Simulation summary

Ge2Si11C (space group No. 44) by DFT-r2SCAN -> volume 18.8 Å3/atom